| Formula | Space group | System | Method | Remark | Result |
|---|---|---|---|---|---|
| WCo2Ni intermetallic | I-4m2, No. 119 | - | PBEsol | - | elastic stiffness c12 249.5 GPa; elastic stiffness c13 215.7 GPa; elastic stiffness c33 428.3 GPa; elastic stiffness c44 171.1 GPa; largest local spin magnetic moment μ_spin 0.589 μ_B; ν_VRH 0.299 |
| Y2Pt3Cu intermetallic | P63/mmc, No. 194 | (10-10)-oriented surface, 4.7 Å film | optB88-vdW | doubtful: it includes the strain energy of another functional's geometry | surface energy σ 1.64 J/m^2 |
| copper oxide Cu2O3 | Fdd2, No. 43 | (010)-oriented surface, 5.9 Å film | HISS | - | electron affinity (EA) 6.51 eV |
| (010)-oriented GeI3Tl surface | Pnma, No. 62 | 8.6 Å film | HSE06 | - | ionization energy 6.12 eV |
| (010)-oriented perovskite BiInO3 surface | Pna21, No. 33 | 8.4 Å film | HSE06 | - | electron affinity (EA) 2.63 eV |
| Ga2SSe2 | I41md, No. 109 | neutral S-on-Se antisite defect, 50-atom cell, from the pure elements | PBEsol | - | formation enthalpy -0.25 eV |
| (010)-oriented double perovskite La2NiO6Ti surface | - | 5.5 Å film | optPBE-vdW | - | total magnetic moment per atom 0.20 Bohr magnetons per atom |
| (110)-oriented ordered PbS0.6Se0.4 surface | C2/m, No. 12 | 8.0 Å film | HSE06 | - | average nearest-neighbor distance ⟨d_NN⟩ 2.738 angstrom; film thickness t from the outermost nuclear positions 6.907 angstrom; shortest interatomic distance 2.650 angstrom |